Simulation summary

Compound, Space group, Method, Shear modulus [GPa], Young's modulus [GPa]
cubic Ba4Ru6O19, I23, r²SCAN, 49, 129
Ba3Sn2, R-3, r²SCAN, 11, 27